First-principles data

AlB2-type ZrB2 in P6/mmm, -0.5% biaxial strain in the (10-10) plane by MACE-MPA-0 (machine-learned potential) -> energy relative to the unstrained structure 0.966 meV per atom, half-trace of the in-plane stress tensor (compression negative) -2.975 GPa
titanium mononitride by DFT (PBEsol) -> mean density of states in a window of roughly ±0.4 eV centred on E$_F$ 0.409 states/eV per atom, isotropic shear modulus μ (Hill approximation) 204.8 GPa, Hill-averaged Young's modulus 500.6 GPa, elastic tensor component C$_{11}$ 660.6 GPa, elastic tensor component C$_{12}$ 119.6 GPa, elastic tensor component C$_{44}$ 169.8 GPa; vs measured: shear modulus 173 GPa (Brillouin scattering), Young's modulus 350 GPa, C11 625 GPa (cubic), C12 171 GPa (cubic), C44 163 GPa (cubic)